* AuInCr4S8 (F-43m): DFT-r2SCAN nearest-neighbour Cr–S distance 2.38 Å, nearest-neighbour Au–S distance 2.45 Å, nearest-neighbour In–S distance 2.46 Å
* PuF3 (P63/mmc): DFT-r2SCAN nearest-neighbour Pu–F distance 2.36 Å
* CsYZnTe3 (Cmcm): r2SCAN+rVV10 nearest-neighbour Zn–Te distance 2.63 Å, nearest-neighbour Y–Te distance 3.07 Å, nearest-neighbour Cs–Te distance 3.81 Å
* buetschliite (K2Ca(CO3)2): DFT-r2SCAN nearest-neighbour C–O distance 1.29 Å, nearest-neighbour Ca–O distance 2.31 Å, nearest-neighbour K–O distance 2.82 Å
* NbO(PO4) (Pna21): DFT-r2SCAN nearest-neighbour P–O distance 1.52 Å, nearest-neighbour Nb–O distance 1.89 Å
* Cu3VTeS3 (R3m): DFT-r2SCAN nearest-neighbour V–S distance 2.20 Å, nearest-neighbour Cu–S distance 2.27 Å, nearest-neighbour V–Te distance 2.55 Å
* AlGeO3 (P-31m): DFT-r2SCAN nearest-neighbour Ge–O distance 1.78 Å, nearest-neighbour Al–O distance 1.89 Å
* Ba4Nb3O10 (I4/mmm): DFT-r2SCAN nearest-neighbour Nb–O distance 2.03 Å, nearest-neighbour Ba–O distance 2.69 Å